DFT results

Compound & Space group & Case & Method & Mean electron effective mass [m_e] \\
\hline
Ta2Se5 & #59 & -3% biaxial strain in the (001) plane & GLLB-SC & 0.36 \\